formula  case  method  Br(4p) character of the attached electron's orbital at the anion's equilibrium geometry [%]  C(2p) character of the attached electron's orbital at the anion's equilibrium geometry [%]  C(2s) character of the attached electron's orbital at the anion's equilibrium geometry [%]  Cl(3p) character of the attached electron's orbital at the anion's equilibrium geometry [%]  excess-electron orbital weight outside the occupied free-atom shells (relaxed anion) [%]  r.m.s. radius of the attached electron's orbital in the geometry-optimised anion [Å]
gaseous CFCl2Br  name: bromodichlorofluoromethane  ωB97M-V//ωB97X-D3(BJ)  51  18  12  11  4  2.0